Simulation summary

Crystal	Space group	System	Method	Remark	Result
Rh3Mn2Ge	No. 164	-	DFT-PBEsol	-	S-wave velocity of the polycrystalline material 3.079 km s⁻¹; Θ_D (elastic) 431.0 K
Sn4Ge2STe5	No. 156	-	DFT-r2SCAN	-	length of lattice vector a 4.315 Å; unit-cell edge length c 22.44 Å
ordered CdS0.5Te0.5	No. 160	(11-20) facet, film thickness 6.5 Å	WC	doubtful: it includes the strain energy of another functional's geometry	E_surf 0.3 J/m2
Pt8Al	I4/mmm	(100) surface, 16.5 Å film	DFT (LDA)	doubtful: it includes the strain energy of another functional's geometry	E_surf 2.9 J/m2
ReMoS4	No. 8	-	rVV10	-	heat of formation -0.7 eV per atom
Rh6BSn4	No. 194	neutral Rh vacancy defect, supercell size: 44 atoms	HSEsol	-	DOS near E_F (about ±0.4 eV) 0.211 states/eV per atom
ordered SnGe1.5Si0.5C	No. 6	-	DFT-r2SCAN	-	DOS near E_F (about ±0.4 eV) 0.197 states/eV per atom
Fe3Pt2Ni	C2/m	-	DFT-r2SCAN	-	length of lattice vector a 13.07 Å; b 2.681 Å; unit-cell edge length c 4.526 Å; density ρ 12.95 g/cm^3; average nearest-neighbour interatomic distance 2.551 Å; conventional-cell β 94.87 deg
WTaS3Se	No. 1	substitutional In on the Ta site (next to 6 S), on 1 of 4 sublattice sites	BEEF-vdW	doubtful: the cells may differ in a second way, such as a distortion that only some of them made, so their differences needn't come from the stated change	DOS near E_F (about ±0.4 eV) 0.439 states/eV per atom
α-BiSeO3Cl	-	neutral interstitial F, supercell size: 24 atoms	DFT-PBEsol	-	total spin magnetic moment of the cell 1 μ_B; largest atomic spin magnetic moment 0.133 μ_B
ordered CsRbTe0.25Se0.75	No. 107	-	SevenNet-0 (machine-learned potential)	-	mean atomic volume 50 Å^3/atom
ZrTi2N	Cmmm	Hf substituting for Ti, 1 in 18	DFT-HSE06	-	DOS near E_F (about ±0.4 eV) 0.363 states/eV per atom